DFT results

[HLE16] Sr₃In₂O₆ (space group I4/mmm), (001)-plane biaxial strain: -1.5%: calculated electronic band gap = 2.37 eV